Computed values

[HSE06] ordered In0.5Ga0.25Al0.25Sb0.25As0.75 (P1): max. Γ phonon freq. (computed cell) = 345.4 cm-1, energy of mixing ΔE_mix (reference states: In2GaAlAs4 and In2GaAlSb4, both in space group I-4) = 16.09 meV/atom
[r2SCAN] CdSe (C2/m): max. Γ phonon freq. (computed cell) = 165.1 cm-1
[r2SCAN] ordered Sn2.5Si0.5N4 (Pm): max. Γ phonon freq. (computed cell) = 909.0 cm-1
[PBEsol] VH4O2Br2 (C2/m) (remark: not the ground state): max. Γ phonon freq. (computed cell) = 3404 cm-1, maximum spin magnetic moment on a single atom = 2.304 Bohr magnetons